Within SevenNet-l3i5 (machine-learned potential), lead sesquioxide(001) (Pnma) (5.9 Å thin film) is found to have a surface energy per unit area of 0.35 J m⁻².
Sn2PbTe3(100) (Immm) (9.0 Å thin film) was studied in PET-MAD-S 1.6 (machine-learned potential), where its surface energy per unit area equals 0.24 J m⁻².
In2Ir(110) (Fm-3m) (8.9 Å thin film) was studied in optB88-vdW (remark: doubtful: it includes the strain energy of another functional's geometry), where its surface energy per unit area equals 1.05 J m⁻².
Within PBEsol, Cu2SrSe2(11-20) (P-3m1) (10.3 Å thin film) is found to have a surface energy per unit area of 0.46 J m⁻².